{"compound": "NiC6N2H4Br2", "space_group": "#26", "method": "r2SCAN+rVV10", "me* along a [m_e]": 2.1, "electron effective mass along c [m_e]": 4.6, "electron effective mass along [010] [m_e]": 6.6}
{"compound": "C15H12CrN2O2S2", "space_group": "#2", "method": "r2SCAN+rVV10", "me* at 2° from c [m_e]": 3.0, "electron effective mass at 22° from the a axis [m_e]": 17, "effective mass mn* for electrons 18° away from [1−10] [m_e]": 43}
{"compound": "Pr5C2Br8", "space_group": "#2", "method": "r2SCAN+rVV10", "effective mass mn* for electrons 15° away from [110] [m_e]": 1.6, "electron effective mass at 18° from the a axis [m_e]": 1.8, "electron effective mass in a direction tilted 2 degrees from the perpendicular to the ab plane [m_e]": 49}
{"compound": "Li2SnGeCl6", "space_group": "R3", "method": "r2SCAN+rVV10", "me* (∥ ab) [m_e]": 1.2, "electron effective mass along c [m_e]": 1.3}